{"formula": "TiZn3/3C-SiC(110) Schottky junction", "xc": "r²SCAN with HSE06 band edges", "remark": "this method failed its lab check", "ΦBn [eV]": 0.58, "ΦBp [eV]": 1.64}
{"formula": "Ti2N/c-BN(110) Schottky junction", "xc": "r2SCAN", "specific interface energy γi [J/m^2]": 3.29}
{"formula": "Pa-3 SrN2O6(111) on R3m InSe(0001)", "xc": "r²SCAN+rVV10", "interfacial work of separation [J/m^2]": 0.17, "shortest film–substrate distance [Å]": 3.21, "interface dipole Δ [eV]": 0.02}
{"formula": "Hf2S(0001) deposited on AgAlO2(10-10)", "xc": "r²SCAN+rVV10 with HSE06 band edges", "remark": "this method failed a lab check: a barrier's change between two metals on one substrate", "ΦBn [eV]": 0.34, "ΦBp [eV]": 2.53}